| compound | space group | case | theory | remark | result |
|---|---|---|---|---|---|
| TiNb2TaO8 | Pm, #6 | - | DFT (PBEsol) | - | N(E) within ~0.4 eV of E_F 0.502 states/eV per atom |
| ScCu2GaO4 | P-3m1, #164 | +1.5% biaxial strain in the (0001) plane | DFT (PBE) | doubtful | harmonic average of the effective mass of holes over crystal directions 2.955 m_e |